Calculated properties

PBEsol ΔSCF on r²SCAN geometries run on 4H-SiC, Bᵢ, 4H polytype, charge +3, atom: C with 1 B at 1.74 Å and 4 Si at 1.93 to 2.05 Å, 1.7 Å from the defect (remark: such values missed their lab check) finished: carbon 1s core-electron binding energy minus its value at the same site in the defect-free lattice = 2.12 eV, C 1s XPS chemical shift vs. the mean of all carbon sites in the defect-free crystal = 2.14 eV
PBEsol ΔSCF on r²SCAN+rVV10 geometries run on Si(100)-2×1 surface saturated with H–Si–Si–OH dimers, all oriented the same way within a row, C atom (in a molecule with no bond to the surface; bonded to 3 H and Si; one of 3 alike) of intact adsorbed SiMe3(NMe2), at a coverage of 0.85/nm² (remark: not checked against measurements) finished: XPS chemical shift of C 1s with respect to C bonded to 3 H and one Si in gaseous (dimethylamino)trimethylsilane = -0.60 eV
r²SCAN ΔSCF on HSE06 geometries run on 4H-SiC substrate with its polar faces covered by nitrided SiO₂, C atom (bonded to 4 Si at 1.85 to 2.00 Å; 2.0 Å from the defect's centre; 1.3 Å into the 4H-SiC from the interface at the Si face (0001) of 4H-SiC) at a Si dangling bond (backed by three C) (charge -1; 0.5 Å into the 4H-SiC from the interface at the Si face (0001) of 4H-SiC) in a stack (remark: atoms' shifts narrowly missed their lab check; one small model of the interface) finished: EB(C 1s, with defect) − EB(C 1s, same atom without defect) = -0.97 eV
r²SCAN ΔSCF on r²SCAN+rVV10 geometries run on dehydrated amorphous SiO₂ with strained, exposed Si sites and 1.4 free OH/nm², C atom (in CF2; bonded to 2 F, and to O and Si of the surface) of reacted CF2 (inserted into a surface Si-O bond), at a coverage of 0.69/nm² (remark: not checked against measurements; one small patch, and a learned potential made the glass; the surface is metastable, as it has a lower form; other products may be lower) finished: ΔBE(C 1s) vs. gas-phase CF₂ (reference C bonded to 2 F) = -1.71 eV, C 1s CLS in the initial-state approximation, relative to C bonded to 2 F in an isolated CF₂ molecule = 0.77 eV, final-state contribution to the C 1s core-level shift relative to C bonded to 2 F in gas-phase CF₂ = -2.48 eV
r²SCAN ΔSCF on r²SCAN+rVV10 geometries run on clean RuAl(110) surface, C atom (bonded to H, 2 C and Ru, and to Ru of the surface; one of 2 alike) of intact adsorbed (benzene)(1,3-cyclohexadiene)ruthenium, at a coverage of 1.00/nm² (remark: not checked against measurements; partly dissociated, with a bond stretched by over 18%; at best metastable, as a reacted form is lower) finished: core-level C 1s binding-energy shift (relative to C bonded to H, 2 C and Ru in gaseous Ru(C6H6)(chd), 1.42, 1.43 and 2.13 Å from its heavy neighbours, after adding the adsorbate-free surface's work function) = 0.06 eV, initial-state part of the C 1s shift (relative to C bonded to H, 2 C and Ru in gaseous Ru(C6H6)(chd), 1.42, 1.43 and 2.13 Å from its heavy neighbours, after adding the adsorbate-free surface's work function) = 2.53 eV, final-state (screening) part of the C 1s shift (relative to C bonded to H, 2 C and Ru in gaseous Ru(C6H6)(chd), 1.42, 1.43 and 2.13 Å from its heavy neighbours, after adding the adsorbate-free surface's work function) = -2.47 eV
r²SCAN ΔSCF on r²SCAN+rVV10 geometries run on Ru(0001) surface with a 1/4 ML p(2×2) oxygen adlayer in hcp hollow sites, C atom (in C9H9O3Ru; bonded to 3 C and Ru; one of 2 alike) of the adsorbed product of the step Ru(dmbd)(CO)3 → C9H9O3Ru* + H* (Ru(dmbd)(CO)3 dissociates at a C-H bond of one of the diene's methyls; dmbd = 2,3-dimethylbutadiene), at a coverage of 0.99/nm² (remark: not checked against measurements; the product may have lower forms) finished: core-level C 1s binding-energy shift (relative to C bonded to 3 C and Ru in gaseous Ru(dmbd)(CO)3, after adding the adsorbate-free surface's work function) = -1.12 eV, initial-state part of the C 1s shift (relative to C bonded to 3 C and Ru in gaseous Ru(dmbd)(CO)3, after adding the adsorbate-free surface's work function) = 1.10 eV, final-state (screening) part of the C 1s shift (relative to C bonded to 3 C and Ru in gaseous Ru(dmbd)(CO)3, after adding the adsorbate-free surface's work function) = -2.22 eV
RPBE ΔSCF on r²SCAN+rVV10 geometries run on bare (110)-oriented tungsten surface, C atom (in CO; bonded to O, and to 3 W of the surface) of reacted Mo(CO)6 (split into C5MoO5 (on W) and CO (on W)), at a coverage of 0.88/nm² (remark: not checked against measurements; other products may be lower) finished: C 1s core-level shift (work function of the adsorbate-free surface added) with respect to C bound to O and Mo in gaseous molybdenum hexacarbonyl = -3.21 eV
PBEsol ΔSCF on r²SCAN+rVV10 geometries run on hydroxylated m-HfO₂(-111) slab with 2.3 singly coordinated and 2.3 bridge-bonded OH groups per nm² of surface, C atom (in C8H11O2Si; bonded to H and 2 C; one of 5 alike) of the adsorbed product of the step O-H* + SiPh(OMe)3 → O-SiPh(OMe)2* + MeOH, at a coverage of 0.76/nm² (remark: not checked against measurements; the product may have lower forms) finished: core-level C 1s binding-energy shift (relative to C bonded to H and 2 C in gaseous SiPh(OMe)3, 1.39 and 1.40 Å from its heavy neighbours) = -0.53 eV
RPBE ΔSCF on r²SCAN+rVV10 geometries run on bare Co(0001), C atom (in CH3; bonded to 3 H, and to 3 Co of the surface) of the adsorbed product of the step SiMe3* → SiMe2* + Me* (earlier: SiMe3(NMe2) dissociates at its bond to NMe2), coverage 1.19 per nm² (remark: not checked against measurements; the product may have lower forms) finished: C 1s core-electron binding energy shift (ΔCEBE) from C with 3 H and one Si as bonded neighbours in an isolated DMATMS molecule, adsorbate-free work function added = -0.92 eV
HSE06 ΔSCF on r²SCAN+rVV10 geometries run on AlN(0001) with 75% NH₂ and 25% NH₃ on the top-layer Al sites, C atom (bonded to 3 H and Al; one of 2 alike) of intact adsorbed AlMe2Cl, at a coverage of 1.00/nm² (remark: not checked against measurements; the slab has an unscreened polarization field) finished: ΔBE(C 1s) vs. C bonded to 3 H and Al in AlMe2Cl(g) = -2.85 eV
RPBE ΔSCF on r²SCAN+rVV10 geometries run on bare C54-TiSi2(001), C atom (bonded to 3 H and Si; one of 3 alike) of intact adsorbed SiMe3(NMe2), coverage 0.64 per nm² (remark: not checked against measurements; the thin slab distorts; the surface is metastable, as it has a lower form; a bond of the surface opens; the hole is probably overscreened in this small cell; a charge-transfer final state, so the main line may lie higher) finished: C 1s core-electron binding energy shift (ΔCEBE) from C with 3 H and one Si as bonded neighbours in an isolated DMATMS molecule, adsorbate-free work function added = -0.49 eV
PBEsol ΔSCF on r²SCAN+rVV10 geometries run on amorphous Al2O3 with 7.2 OH per nm², C atom (bonded to H and 2 O) of intact adsorbed HCOOH, coverage 0.90 per nm² (remark: not checked against measurements; one small patch, and a learned potential made the glass; the surface is metastable, as it has a lower form; at best metastable, as a reacted form is lower; less sure, as electrons probably drifted into a level that the hole pulls down) finished: ΔEb(C 1s) relative to the C site with bonds to H and 2 O in an isolated HCOOH molecule = -0.82 eV
PBEsol ΔSCF on r²SCAN+rVV10 geometries run on bare (110)-oriented molybdenum surface, C atom (in C2H6N; bonded to 3 H and N; one of 4 alike) of reacted Sn(NMe2)4 (split into C4H12N2Sn (on Mo) and 2 × C2H6N (on Mo)), at a coverage of 0.89/nm² (remark: not checked against measurements; other products may be lower) finished: C 1s binding energy shift with respect to C bound to 3 H and one N in gas-phase TDMASn after adding the work function of the adsorbate-free surface = -0.85 eV
RPBE ΔSCF on r²SCAN+rVV10 geometries run on clean TiN(100) surface, C atom (bonded to 3 H and S) of intact adsorbed MeSH, at a coverage of 0.86/nm² (remark: not checked against measurements) finished: core-level C 1s binding-energy shift (relative to C bonded to 3 H and S in gaseous MeSH, after adding the adsorbate-free surface's work function) = -2.64 eV
r²SCAN ΔSCF on r²SCAN+rVV10 geometries run on bare (111)-oriented iridium surface, C atom (in C6H5CoO; bonded to H, 2 C and Co; one of 5 alike) of the adsorbed product of the step CoCp(CO)2 → Co(C5H5)(CO)* + CO*, at a coverage of 0.98/nm² (remark: not checked against measurements; the product may have lower forms) finished: core-level C 1s binding-energy shift (relative to C bonded to H, 2 C and Co in gaseous CoCp(CO)2, after adding the adsorbate-free surface's work function) = -1.13 eV, initial-state part of the C 1s shift (relative to C bonded to H, 2 C and Co in gaseous CoCp(CO)2, after adding the adsorbate-free surface's work function) = 1.26 eV, final-state (screening) part of the C 1s shift (relative to C bonded to H, 2 C and Co in gaseous CoCp(CO)2, after adding the adsorbate-free surface's work function) = -2.39 eV
r²SCAN ΔSCF on r²SCAN+rVV10 geometries run on bare Rh(111), C atom (bonded to O and 2 C, and to Rh of the surface) of intact adsorbed acetone, coverage 1.01 per nm² (remark: not checked against measurements) finished: core-level C 1s binding-energy shift (relative to C bonded to O and 2 C in gaseous acetone, after adding the adsorbate-free surface's work function) = -3.77 eV, initial-state part of the C 1s shift (relative to C bonded to O and 2 C in gaseous acetone, after adding the adsorbate-free surface's work function) = 0.33 eV, final-state (screening) part of the C 1s shift (relative to C bonded to O and 2 C in gaseous acetone, after adding the adsorbate-free surface's work function) = -4.10 eV
r²SCAN ΔSCF on r²SCAN+rVV10 geometries run on hydroxylated (-111) surface of monoclinic ZrO₂ with 4.5 bridging OH groups per nm², C atom (in C5H7O2; bonded to H and 2 C) of reacted acetylacetone (enol) (split into C5H7O2 (on Zr) and H (on O)), at a coverage of 0.75/nm² (remark: not checked against measurements; other products may be lower) finished: C 1s binding energy shift relative to C bonded to H and 2 C in gas-phase acetylacetone = -1.14 eV, initial-state part of the C 1s shift (relative to C bonded to H and 2 C in gaseous Hacac) = 0.19 eV, final-state (screening) part of the C 1s shift (relative to C bonded to H and 2 C in gaseous Hacac) = -1.33 eV
PBEsol ΔSCF on r²SCAN+rVV10 geometries run on bare NiAl(110), C atom (bonded to 2 O and C, and to Ni of the surface) of intact adsorbed CF3COOH, coverage 1.08 per nm² (remark: not checked against measurements) finished: C 1s core-level shift relative to C bonded to 2 O and one C in gas-phase CF₃COOH after adding the work function of the adsorbate-free surface = -4.66 eV
PBEsol ΔSCF on r²SCAN+rVV10 geometries run on (0001)-oriented β-Si₃N₄ with surface concentrations of 6.0 × 10¹⁴ NH₂/cm² and 6.0 × 10¹⁴ NH/cm², C atom (in C2H10HfN3; bonded to 3 H and N; one of 2 alike) of the adsorbed product of the step N-Hf(NH2)(NMe2)2* + NH3 → N-Hf(NH2)2(NMe2)* + HNMe2 (earlier: Hf(NMe2)4 binds at N-H and loses NMe2 as HNMe2, then NH3 replaces the grafted group's NMe2 with NH2, releasing HNMe2), at a coverage of 0.67/nm² (remark: not checked against measurements; the product may have lower forms) finished: ΔEB(C 1s) vs. C bonded to 3 H and 1 N in Hf(NMe2)4(g) = -1.84 eV
r²SCAN ΔSCF on r²SCAN+rVV10 geometries run on Si0.5Ge0.5(100)-(2×1), with one H on each dimer atom, C atom (in C3H7O2; bonded to 2 H and 2 C) of reacted EtCOOH (turned into C3H7O2 (with H from the slab, on Si)), coverage 0.82 per nm² (remark: not checked against measurements; one random arrangement of the alloy; other products may be lower) finished: core-level C 1s binding-energy shift (relative to C bonded to 2 H and 2 C in gaseous EtCOOH) = -1.55 eV, initial-state part of the C 1s shift (relative to C bonded to 2 H and 2 C in gaseous EtCOOH) = -0.12 eV, final-state (screening) part of the C 1s shift (relative to C bonded to 2 H and 2 C in gaseous EtCOOH) = -1.43 eV
r²SCAN ΔSCF on r²SCAN+rVV10 geometries run on clean MgO(100) surface, C atom (bonded to 3 H and Si; one of 3 alike) of intact adsorbed SiMe3Cl, at a coverage of 0.71/nm² (remark: not checked against measurements; at best metastable, as a reacted form is lower) finished: C 1s binding energy shift relative to C bonded to 3 H and one Si in gas-phase SiMe3Cl = -0.73 eV, initial-state part of the C 1s shift (relative to C bonded to 3 H and Si in gaseous SiMe3Cl) = 0.30 eV, final-state (screening) part of the C 1s shift (relative to C bonded to 3 H and Si in gaseous SiMe3Cl) = -1.03 eV